First-principles data

BaHgGe2O6 (P42/n, #86) | DFT-r2SCAN | mean atomic volume 17.3 Å^3/atom
FeRhO3 (P63/mmc, #194) | DFT-HSE06 | mean atomic volume 10.7 Å^3/atom